Calculated properties

formula & space group & functional & remark & result \\
\hline
BaSr$_{7}$Ti$_{8}$O$_{24}$(211) & Pm$\bar{3}$m, no. 221 & DFT (r2SCAN) & may be polar & surface energy σ 1.44 J/m^2 \\
InAl$_{3}$As$_{4}$ & P$\bar{4}$3m, no. 215 & hybrid DFT (HSE06) & - & calculated E$_{g}$ (direct) 2.17 eV; calculated band gap with SOC 2.04 eV \\